DFT results

4H-carborundum, F(i)-B(Si), 4H polytype, charge -1, spin 1/2, on the quasi-cubic site of Si, about C1 symmetry, nucleus: F with 1 B at 1.39 Å, part of the defect, 1.9 Å from the atom with the most spin by r²SCAN on HSE06 geometries (remark: this charge is never the stable one) → net spin on the atom (in its Voronoi cell) 0.077 electrons